With PBEsol, we obtain for Rh3SrZn2 (space group P6/mmm, #191) a lowest zone-center optical phonon frequency (negative if imaginary) of 37.24 cm^-1.
Calculations on LaPdSi (space group I4_1md, #109) with PBEsol yield a lowest zone-center optical phonon frequency (negative if imaginary) of 73.30 cm^-1.